{"compound": "CaPt2GaSi", "space_group": "P4/nmm", "method": "PET-MAD-S 1.6 (machine-learned potential)", "bulk modulus [GPa]": 106}